DFT results

antifluorite Na2S [Fm-3m]
functional: r2SCAN+rVV10
calculated minimum direct band gap: 3.06 eV

KLaI4 [P2/c]
functional: r2SCAN
calculated minimum direct band gap: 3.31 eV

Hg3CdSe4 [Pmn21]
functional: HSE06
calculated minimum direct band gap: 0.29 eV

Bi2PdO4 [P4/ncc]
functional: HSE06
calculated minimum direct band gap: 2.12 eV